We ran rev-vdW-DF2//r²SCAN+rVV10 on the reaction O-H* + GeCl4 + pyridine → O-GeCl3* + pyridine·HCl (first ligand exchange) on SiO2(101) (α-cristobalite, 4.9 single silanols/nm²) (computational cell spanning 1.63 nm^2) (remark: r2SCAN+rVV10 missed its lab check on barriers) and found that its reaction barrier with respect to the adsorbed initial state is 0.49 eV, its E(TS) − E(separated reactants) is -0.82 eV, its reverse barrier from an intermediate is 0.79 eV and its overall Ea (max. rise from any state to a later state, incl. desorption) is 1.36 eV.